Simulation summary

Formula & Symmetry & System & Functional & Remark & Result \\
\hline
RhPt5 & #123 & - & r²SCAN+SOC & - & DOS near E_F (about ±0.4 eV) 1.407 states/eV per atom \\
HgZnSTe & #115 & point defect As_Te (next to 4 Hg), 1 in 8 & PBEsol & doubtful & total magnetic moment per cell 0.261 μ_B; highest spin magnetic moment among all atomic sites 0.060 μ_B \\
Ta2W4Mo & #166 & - & PBEsol+DMFT & - & largest long-lived d-shell local moment in the paramagnetic state 0.000 μ_B; largest equal-time local magnetic moment of any d shell 1.706 μ_B \\
OsOF3 & #63 & - & rVV10 & - & mean atomic volume 12.1 Å^3/atom \\